Computed values

PBEsol ΔSCF on r²SCAN+rVV10 geometries run on clean m-HfO₂(-111), surface O atom (bonded to 2 Hf, and to Ta of the adsorbate; 0.1 Å above the adsorbate-free surface's top heavy atom) beside intact adsorbed TaCl5, 0.76 nm⁻² coverage (remark: its lab check passed, but had no case like this) finished: EB(O 1s) (adsorbate-free surface E_vac = 0, calibrated to one experimental line) = 536.10 eV, O 1s core-level shift with respect to the substrate line = 0.45 eV